Computed values

r²SCAN+rVV10 predicts that the P(100) surface (C2/m, monoclinic) has an ionization potential of 6.27 eV.

DFT-r2SCAN gives the (100) surface of BaLu2Te4 (Pnma) an ionization potential of 4.41 eV.

r²SCAN+rVV10 gives the ordered AgI1.5Br0.5(10-1) surface (P2_1/m, monoclinic) an ionization potential of 5.91 eV.

DFT-r2SCAN gives the Li2BiTe3(01-1) surface (P-1, triclinic) an ionization potential of 4.91 eV.

DFT-r2SCAN predicts that the Sr2BeN2(110) surface (I4/mmm, tetragonal) has an ionization potential of 3.17 eV.

DFT-r2SCAN gives the K3SbO4(10-1) surface (P2/c, monoclinic) an ionization potential of 4.11 eV.

DFT-r2SCAN gives the Ga2Si2O7(010) surface (P-1, triclinic) an ionization potential of 8.55 eV.

DFT-r2SCAN predicts that the barite-type CaSO4(001) surface (Pnma, orthorhombic) has an ionization potential of 7.65 eV.

r²SCAN+U gives the Mn4O(PO4)2(100) surface (P2_1/c, monoclinic) an ionization potential of 5.09 eV.

DFT-r2SCAN gives the RbCuZrS3(130) surface (Cmcm, orthorhombic) an ionization potential of 4.46 eV.

DFT-r2SCAN gives the Ba3GaO5(101) surface (I4/mcm, tetragonal) an ionization potential of 4.83 eV.

DFT-r2SCAN gives the ordered CdTe0.2Se0.8(120) surface (I-4, tetragonal) an ionization potential of 5.84 eV.